DFT results

LDA run on HfVPd3Te10 (P1), neutral Te vacancy (site 7 of 10), 30-atom cell finished: electronic density of states near the Fermi level (within about 0.4 eV) = 0.496 states/eV per atom, spin polarization near the Fermi level = 14.84 %, total magnetization of the cell = 2.403 Bohr magnetons, maximum local spin moment = 1.432 Bohr magnetons
LMBJ run on BaSrSnGeN4 (I-4, #82) finished: directionally averaged hole effective mass (harmonic mean) = 1.269 m_e